| Crystal | Space group | System | Functional | Result |
|---|---|---|---|---|
| Pt2BiSb | P-6m2 | neutral interstitial O atom (O_i), 32 atoms per supercell | MS-PBEl | density of states within about 0.4 eV of the Fermi level 0.478 states/eV per atom |
| Magnéli phase Ti8O15 | - | N atom occupying an O lattice site (NO) (site 14 of 15), on 1 of 30 sublattice sites | DFT (r2SCAN) | density of states within about 0.4 eV of the Fermi level 0.399 states/eV per atom; spin polarisation near the Fermi level 37.39 %; net spin moment of the cell 2.965 μB; largest spin moment on one atom 0.291 μB |
| Cd3Hg2SeTe4 | R3m | (11-20) surface, 9.1 Å film | hybrid DFT (HSE06) | electron affinity 3.92 eV |
| silver indium telluride | P-4m2 | neutral missing Te atom (VTe), 32-atom supercell, elemental reference states | DFT (r2SCAN) | formation energy 2.15 eV |
| TaNb4Fe | C2/m | - | PET-OMat-S (machine-learned potential) | formation energy 0.02 eV per atom |
| Hf3Pd3BiSb2 | P-62m | - | N12 | density of states within about 0.4 eV of the Fermi level 0.611 states/eV per atom |
| TiIrPt2 | P4/mmm | neutral missing Ir atom (VIr), 32 atoms per supercell | r2SCAN-L | density of states within about 0.4 eV of the Fermi level 0.507 states/eV per atom |
| MgLaRh4 | F-43m | neutral Rh-on-Mg antisite defect (RhMg), 24 atoms per supercell | hybrid DFT (HSE06) | density of states within about 0.4 eV of the Fermi level 0.719 states/eV per atom |
| Na2Li2V4Se5S3 | Cm | - | DFT (PBEsol) | longitudinal speed of sound in a polycrystal 5.425 km/s; transverse speed of sound in a polycrystal 3.236 km/s; elastic Debye temperature 419.1 K |
| Ca2Zn3Ga4Al | P-4m2 | neutral missing Zn atom (VZn) (8-fold site), 30 atoms per supercell | r2SCAN+SOC | density of states within about 0.4 eV of the Fermi level 0.312 states/eV per atom |
| HHgOF | P212121 | Cd atom occupying a Hg lattice site (CdHg), on 1 of 8 sublattice sites | r2SCAN+D3(BJ) | lattice constant a 4.898 Å; lattice constant b 5.846 Å; lattice constant c 6.917 Å; mean distance from the doped site to its 2 nearest neighbours 2.229 Å; change in volume per atom -1.447 % |
| (111)-oriented Cs2PoI6 surface | Fm-3m | t_film = 20.3 Å | hybrid DFT (HSE06) | ionization potential 6.46 eV |
| Ba2LaFe3O9 | P-3m1 | neutral missing O atom (VO) (site 1 of 2), 45 atoms per supercell | hybrid DFT (HSE06) | density of states within about 0.4 eV of the Fermi level 0.056 states/eV per atom; spin polarisation near the Fermi level 100 %; net spin moment of the cell 41 μB; largest spin moment on one atom 3.996 μB |
| Ti2CoIn | P-1 | - | DFT (PBEsol) | density of states within about 0.4 eV of the Fermi level 0.887 states/eV per atom |
| (110)-oriented MgCuP surface | F-43m | t_film = 4.1 Å | TASK | ionization potential 3.14 eV |
| HfTi2In | P4/mmm | Pb atom occupying an In lattice site (PbIn), on 1 of 8 sublattice sites | DFT (r2SCAN) | lattice constant a 4.271 Å; lattice constant c 4.212 Å; mean distance from the doped site to its 12 nearest neighbours 3.021 Å; change in volume per atom 0.297 % |